Computed values

According to DFT (PBE), ordered Ge0.75Si0.25O2 (space group C2, #5) (-0.8% biaxial strain in the (010) plane) has a conduction-band effective mass of 0.52 m₀.
At the r2SCAN meta-GGA level, Sc2InGa2N5 (space group Immm) (on the lattice of Sc2InAl2N5) shows a conduction-band effective mass of 0.54 m₀.
According to r2SCAN meta-GGA, TiHfSrBaO6 (space group F-43m, #216) has a conduction-band effective mass of 0.69 m₀.
According to DFT (PBEsol), YNbO4 (space group P-4m2) (at 2 GPa) (remark: doubtful) has a conduction-band effective mass of 0.60 m₀.